According to r2SCAN meta-GGA, CsAg2H3 (space group P6/mmm) has a formation energy of 0.03 eV atom⁻¹.

According to r2SCAN meta-GGA, LaCoNi4 (space group Cmmm) has a formation energy of -0.17 eV atom⁻¹. When LaCoNi4 (CaCu5 type, P6/mmm) is measured, the formation enthalpy is -147.3 kJ/mol (298 K).

At the r2SCAN+rVV10 level, trigonal GeAs4Te4 (space group P-3m1, trigonal) shows a formation energy of 0.04 eV atom⁻¹.

At the r2SCAN meta-GGA level, ZrNi2 (space group Fd-3m) shows a formation energy of -0.39 eV atom⁻¹.

According to r2SCAN meta-GGA, tetragonal KB2C (space group I4/mmm, tetragonal) has a formation energy of 0.07 eV atom⁻¹.

According to r2SCAN+rVV10, orthorhombic Cs2PdBr5 (space group Cmcm, orthorhombic) has a formation energy of -1.24 eV atom⁻¹.

At the GGA-PBE level, orthorhombic CoGa2 (space group Cmmm, orthorhombic) shows a formation energy of -0.27 eV atom⁻¹.

At the r2SCAN meta-GGA level, cubic RhAs2 (rhodium diarsenide) (space group Pa-3, cubic) shows a formation energy of -0.41 eV atom⁻¹.

At the HSEsol level, monoclinic Zn3Al2Te6 (space group C2, monoclinic) shows a formation energy of -0.57 eV atom⁻¹.

At the r2SCAN+rVV10 level, monoclinic K3Fe3Cl13 (space group P2, monoclinic) shows a formation energy of -1.46 eV atom⁻¹.

According to GGA-PBE, Fe2NiB (space group Pnma) has a formation energy of -0.21 eV atom⁻¹.

According to r2SCAN+U, hexagonal CsMnCl3 (cesium manganese chloride) (space group P6_3/mmc, hexagonal) has a formation energy of -1.96 eV atom⁻¹. In the lab, CsMnCl3 (CsMnCl3-I, rhombohedral, R-3m) shows a formation enthalpy of -228.8 kcal/mol (298 K, solution calorimetry).

According to PBE+U, CsCr3O8 (space group P-3m1) has a formation energy of -2.02 eV atom⁻¹.

According to r2SCAN+U, trigonal Na3V3O8 (space group P-3m1, trigonal) has a formation energy of -2.38 eV atom⁻¹.

According to r2SCAN+U+rVV10, rhombohedral CrWCl6 (space group R3, rhombohedral) has a formation energy of -1.25 eV atom⁻¹.

At the r2SCAN+rVV10 level, orthorhombic Ag5AsS4Br2 (space group Amm2, orthorhombic) shows a formation energy of -0.24 eV atom⁻¹.

At the r2SCAN meta-GGA level, cubic NaLaOsH6 (space group F-43m, cubic) shows a formation energy of -0.59 eV atom⁻¹.

At the r2SCAN meta-GGA level, tetragonal NaZn2InSe4 (space group I-42m, tetragonal) shows a formation energy of -0.88 eV atom⁻¹.

At the GGA-PBE level, cubic BaSrCrRuO6 (space group F-43m, cubic) shows a formation energy of -2.08 eV atom⁻¹.

At the HSEsol level, tetragonal CsAgMgSe2 (space group I-4m2, tetragonal) shows a formation energy of -1.11 eV atom⁻¹.

According to r2SCAN meta-GGA, orthorhombic Pd2Au7P (space group Amm2, orthorhombic) (no spin) has a formation energy of -0.09 eV atom⁻¹.

According to GGA-PBE, ZnTe (space group R3m) has a formation energy of -0.16 eV atom⁻¹. Experimentally, ZnTe (F-43m) has a formation enthalpy of -119.3 kJ/mol (298 K).

At the r2SCAN meta-GGA level, tetragonal BaSO4 (barium sulfate) (space group I4_1/amd, tetragonal) shows a formation energy of -2.41 eV atom⁻¹. As measured, BaSO4 (Pnma) has a formation enthalpy of -1473.2 kJ/mol (298 K).

At the r2SCAN meta-GGA level, tetragonal BaAl2 (space group P4/nmm, tetragonal) shows a formation energy of -0.29 eV atom⁻¹.